Calculated properties

Compound	Space group	Method	Density of states within about 0.2 eV of the Fermi level [states/eV per atom]
tetragonal AgCdSn	I4mm	PBEsol+SOC	0.383